Simulation summary

Li4SiGeS6 in P1 | PET-OMat-S (machine-learned potential) | ΔEf -0.99 eV atom⁻¹
FeRuBa₂S₆ in Fm-3m | PBEsol | ΔEf -0.91 eV atom⁻¹
SnPt₂Si₂ in P6₃/mmc | HSE06 | ΔEf -0.66 eV atom⁻¹
YTiZr6Cu4 in I4mm | LDA (remark: doubtful: it includes the strain energy of another functional's geometry) | ΔEf -0.06 eV atom⁻¹
Bi₂Sr₃O₄Te₂ in R-3m | SevenNet-l3i5+D3(BJ) (machine-learned potential) | ΔEf -1.72 eV atom⁻¹
Y2O3 in R-3c | r²SCAN | ΔEf -3.89 eV atom⁻¹ [observed: Y2O3 (Ia-3): formation enthalpy = -1906.7 kJ/mol]
PtHf₂S₄Te₂ in P3m1 | HSE06+D3(BJ) (remark: doubtful: it includes the strain energy of another functional's geometry) | ΔEf -1.20 eV atom⁻¹
niobium diarsenide in C2/m | MS2 (remark: doubtful: it includes the strain energy of another functional's geometry) | ΔEf -0.63 eV atom⁻¹
Mo₂WS₂Se₂Te₂ in P3m1 | optB88-vdW (remark: doubtful: it includes the strain energy of another functional's geometry) | ΔEf -0.53 eV atom⁻¹
PdSr₂I in P2₁/m | MS1 (remark: doubtful: it includes the strain energy of another functional's geometry) | ΔEf -0.99 eV atom⁻¹
InSbS₄ in P-1 | BEEF-vdW (remark: doubtful: it includes the strain energy of another functional's geometry) | ΔEf -0.27 eV atom⁻¹
Ni3AgInBi in P-6m2 | PBEsol | ΔEf 0.27 eV atom⁻¹